Computed values

| crystal | case | functional | remark | impurity segregation energy with respect to the substitutional position in bulk W (negative = attractive) [eV] |
|---|---|---|---|---|
| Sn at the Σ5 (310)[001] symmetric tilt grain boundary in bcc W | substituting for W 1.2 Å from the boundary plane, one solute atom per 0.79 nm² | r2SCAN meta-GGA | this method missed its lab check | -0.94 |